DFT results

[LDA] orthorhombic Al4Rh5Ti3 in Pmm2, #25, at the lattice parameters of Ti3Co5Al4: near-Fermi-level density of states (DOS, window half-width ≈ 0.4 eV) = 0.557 states/eV per atom
[optB86b-vdW] tetragonal NiMnN2 in I-42d, #122: near-Fermi-level density of states (DOS, window half-width ≈ 0.2 eV) = 0.736 states/eV per atom
[GGA-PBEsol] CoPtRu2Al4 in P4mm: enthalpy of formation = -0.74 eV atom⁻¹
[PET-OMat-S (machine-learned potential)] GdC2 in C2/m: bulk modulus B = 79 GPa
[HSE06+D3] orthorhombic AlSeCl in Pmmn, #59: longest Cl bond length in the first coordination shell = 2.358 Å
[rSCAN] SrO2 in I4/mmm, at 9 GPa: calculated band gap = 3.34 eV
[PBEsol+DMFT] tetragonal CuFe2Hf3 in P4/mmm, #123: calculated band gap = 0.00 eV
[r2SCAN50] Cs2KTbCl6 in P4/mmm, P4/mmm order with 67% unlike pairs: calculated band gap = 0.00 eV
[sX-LDA] C10H8Br2Cl2N2Pd in P-1 (remark: doubtful): conduction-band effective mass = 5.37 m_e
[GLLB-SC] Cu2ZnO4 in I41/a, -1.2% biaxial strain in the (001) plane: calculated band gap = 1.24 eV
[PET-MAD-S 1.6+D3(BJ) (machine-learned potential)] ScHSSe in Cmc21 (remark: without LO-TO splitting): ω_max(Γ) = 2382 1/cm
[MS2] trigonal GaSrSiH in P3m1, #156, under biaxial strain of -2.4% in the (10-10) plane: conduction-band effective mass = 0.29 m_e
[r²SCAN] monoclinic AgCNS, -1.5% [100] uniaxial strain: directional harmonic mean hole mass ⟨1/m_h*⟩⁻¹ = 1.387 m_e, ΔE vs. the undeformed cell = 0.144 meV/atom, σ (uniaxial, tension positive) = -0.122 GPa
[rVV10] tetragonal CSe2 in P4_2/mnm, #136, P = 2 GPa, starting from P41212: enthalpy difference with respect to the P42/mnm structure = -2.85 meV/atom
[HSE] orthorhombic LaGaAsBi in C222_1, #20: calculated band gap = 0.00 eV
[r²SCAN] orthorhombic Zn6RuIrLa8 in Cmmm, #65, pressurized to 1 GPa: longest Ru bond length in the first coordination shell = 3.144 Å, volume strain ε_V = -1.607 %
[r²SCAN] monoclinic Mg2Ge2As3P in C2, #5: mean distance between the magnesium site and the 4 closest atoms = 2.593 Å
[LDA] CdCN2 in R-3m, -2.4% biaxial strain in the (0001) plane: calculated E_g^dir = 2.371 eV
[LDA] MgCo2F6 in P-31m: total magnetic moment per atom = 0.67 μB per atom
[GGA-PBEsol] L21 SnCo2Zr: calculated band gap = 0.00 eV
[r²SCAN] triclinic AlInCu2S2Se2 in P1, #1, pressurized to 6 GPa: conduction-band effective mass = 0.17 m_e
[MACE-MPA-0 (machine-learned potential)] triclinic SnCd2Pb2Se5 in P-1, #2, ordering with P-1 symmetry, 60% of pairs unlike: average volume per atom = 27.0 Å³ per atom
[r²SCAN] tetragonal CuNpSbO in P4/nmm, #129, +1.8% shear, axes [110] and [001]: total magnetic moment per atom = 0.83 μB per atom
[SCAN+rVV10] rhombohedral KNbO3 in R3m, -4.5% biaxial strain in the (11-20) plane, other dimensions held: ΔE vs. the undeformed cell = 68.38 meV/atom, average of the two in-plane principal stresses (tension taken as positive) = -21.89 GPa